Q: What does PBEsol give for Cu→Rh substitution (Cu in place of Rh) at the Σ3 (111)[11̄0] symmetric tilt GB in CsCl-structure RhAl (solute coverage of one atom per 0.61 nm²) (remark: not checked against measurements; the solute relaxes over 1 Å off that site)?
A: The min E_seg vs. substitutional solute in bulk RhAl (E_seg < 0: segregation favored) is -0.59 eV.